Calculated properties

r2SCANh gives WSiO5 in C2/c an ε_inf of 4.15, a minimum optical phonon frequency at q = 0 of -224 cm⁻¹ and a highest optical phonon frequency for q → 0 including the nonanalytic term of 1166 cm⁻¹.